formula	space group	theory	remark	result
Fm-3m LiF(100) on Immm Rb2PtS2(011)	-	r2SCAN+rVV10	-	interfacial work of separation 0.308 J/m²; d_min (film–substrate) 2.83 Å; interface dipole 0.310 eV
BaF2 (111) on a CuPN2 (100) substrate	-	r2SCAN+rVV10	-	interfacial work of separation 0.605 J/m²; d_min (film–substrate) 1.96 Å; interface dipole -1.13 eV
1T'-MoTe2 (001) on a monoclinic HfO2 (11-1) substrate	-	r2SCAN+rVV10	this method failed a lab check: work of separation	interfacial work of separation 0.494 J/m²
LiTa6C6F2	#115	r2SCAN	-	bulk modulus B 213 GPa